DFT results

GaRuNbO₆ in P-1 by r²SCAN → largest atomic moment 0.98 μB, magnetisation 0.00 T
MnFe₃In₃RhO₁₂ in P6₃/mmc by r2SCAN+U → gain of a spin spiral over the lowest collinear order 11.3 meV per magnetic atom, twist of the spin spiral 362 ° per nm, period of the spin spiral 10 Å, angle from collinear of the spiral's nearest spins that turn 65 °
In₂SnTe in R3m by r2SCAN+rVV10 → net magnetic moment 0.0 μB/atom
Cu3Zn2O5 in P1 by r²SCAN → largest atomic moment 0.59 μB, magnetisation 0.00 T, lead of parallel spins over the best other order -65 meV per magnetic atom